1. rock-salt InN (space group Fm-3m, no. 225), -2.25% biaxial strain in (001), no Poisson relaxation: GFN1-xTB (tight binding) energy relative to the unstrained cell 15.16 meV/atom, mean in-plane stress, positive in tension -8.390 GPa
2. ZnScInO4 (space group R3m, no. 160), uniaxial strain ε = +2% along [11-20]: SevenNet-l3i5 (machine-learned potential) energy relative to the unstrained cell 2.082 meV/atom, uniaxial stress, positive in tension 2.537 GPa
3. SnCuAg2 (space group Pm, no. 6), uniaxial strain ε = +2.4% along [010]: DFT-PBE (remark: doubtful) energy relative to the unstrained cell 1.592 meV/atom
4. TiO2 (space group Pnma, no. 62), under biaxial strain of +1.5% in the (010) plane: MACE-MPA-0 (machine-learned potential) (remark: doubtful) energy relative to the unstrained cell 4.726 meV/atom, mean in-plane stress, positive in tension 2.857 GPa
5. Al3GaMg2O8 (space group C2/m, no. 12), -2.4% biaxial strain in (100), no Poisson relaxation: MACE-MPA-0 (machine-learned potential) energy relative to the unstrained cell 16.37 meV/atom, mean in-plane stress, positive in tension -11.72 GPa
6. AlGaInSb3 (space group P3m1, no. 156), uniaxial strain ε = +1% along [1-100]: DFT-PBEsol energy relative to the unstrained cell 0.426 meV/atom, uniaxial stress, positive in tension 0.586 GPa
7. Zn5Se2Te3 (space group R3m, no. 160), under biaxial strain of -3.6% in the (0001) plane: Stillinger-Weber (force field) energy relative to the unstrained cell 37.74 meV/atom, mean in-plane stress, positive in tension -7.194 GPa
8. delafossite CuAlO2 (space group R-3m), -0.8% biaxial strain in the (0001) plane: DFT-r2SCAN energy relative to the unstrained cell 1.906 meV/atom, mean in-plane stress, positive in tension -3.168 GPa